Simulation summary

HSE06 gives a Pd-on-Ga substitution in wurtzite gallium mononitride in P6_3mc (charge +1, spin 1, about C3v symmetry, nucleus: N with 3 Ga at 1.94 to 1.98 Å and 1 Pd at 2.06 Å, 2.06 Å from the atom with the most spin, mean of 3 alike) a nitrogen-14 hyperfine interaction tensor eigenvalue closest to zero of 5.37 MHz, a ¹⁴N A-tensor eigenvalue of intermediate magnitude of 8.62 MHz, a largest-magnitude principal value of the ¹⁴N hyperfine tensor of 28.5 MHz and a part of the ¹⁴N hyperfine constant a_iso due to core-electron spin polarization of -8.60 MHz. G0W0@ωB97X-D3(BJ)//ωB97X-D3(BJ) predicts that gaseous BCl2(OMe) (name: dichloro(methoxy)borane) has a vertical ionization energy from occupied level 1 (counted from the HOMO, degenerate levels as one) of 11.7 eV, a vertical ionization energy from occupied level 2 (counted from the HOMO, degenerate levels as one) of 11.9 eV, a vertical ionization energy from occupied level 3 (counted from the HOMO, degenerate levels as one) of 12.2 eV, a vertical ionization energy from occupied level 4 (counted from the HOMO, degenerate levels as one) of 12.6 eV, a vertical ionization energy from occupied level 5 (counted from the HOMO, degenerate levels as one) of 12.8 eV and a vertical ionization energy from occupied level 6 (counted from the HOMO, degenerate levels as one) of 13.8 eV.